{"compound": "Pb3Sn2SeTe4", "space_group": "R-3m", "method": "DFT-HSE06", "theoretical band gap Eg [eV]": 0.67}
{"compound": "MgTiFe4", "space_group": "F-43m", "method": "PBEsol+SOC", "remark": "doubtful", "net magnetic moment μ [Bohr magnetons per atom]": 0.99}
{"compound": "hcp Ni", "method": "DFT-HSE06", "remark": "doubtful: the cell isn't fully relaxed; without LO-TO splitting", "top zone-centre optical mode [cm⁻¹]": 423}
{"compound": "ordered Sn0.25Si0.75O2", "space_group": "Pmmm", "method": "DFT-r2SCAN", "transverse elastic wave velocity in the polycrystal [km/s]": 5.715, "Debye temperature from elastic constants [K]": 910.9}
{"compound": "Sr2AsBr", "space_group": "R-3m", "system": "+1.2% biaxial strain in the (0001) plane", "method": "DFT-r2SCAN", "out-of-plane strain ε⊥ for the (0001) orientation [%]": -1.001}
{"compound": "Ba2SrAs2", "space_group": "P-3m1", "method": "DFT-PBEsol", "lowest optical phonon frequency at Γ (imaginary shown as negative) [cm⁻¹]": 70.23}
{"compound": "FeAu2Sb", "space_group": "I4/mmm", "method": "DFT-PBEsol", "remark": "not the ground state", "E_form [eV per atom]": 0.25}
{"compound": "ordered In0.5Ga2.5N2As", "space_group": "P1", "method": "PET-OMat-S (machine-learned potential)", "Voigt–Reuss–Hill shear modulus [GPa]": 57.08, "Hill Young's modulus EH [GPa]": 145.3, "highest phonon frequency at q = 0 for the cell used in the calculation [cm⁻¹]": 560.5, "energy relative to the composition-weighted average of In3N2As and Ga3N2As in their Imm2 forms [meV/atom]": 5.926, "polycrystalline Poisson's ratio ν (Hill average)": 0.272, "Vickers hardness predicted by an empirical model [GPa]": 8.619}